DFT results

formula; space group; functional; magnetic moment per atom [Bohr magnetons per atom]
orthorhombic NaSnAs; Pca21; DFT (r2SCAN); 0.0
orthorhombic InIO4; Cmcm; r²SCAN+rVV10; 0.0
BaAl2; Fd-3m; DFT (r2SCAN); 0.0
cubic ScRu2Zn; Fm-3m; DFT-PBEsol; 0.0
cubic Rh2BeGe; Fm-3m; DFT (r2SCAN); 0.0
orthorhombic Nb3Re; Immm; DFT-PBEsol; 0.0
hexagonal Rh6In2Sn3B2; P-62m; DFT (r2SCAN); 0.0
tetragonal YBe4Al8; I4/mmm; DFT (r2SCAN); 0.0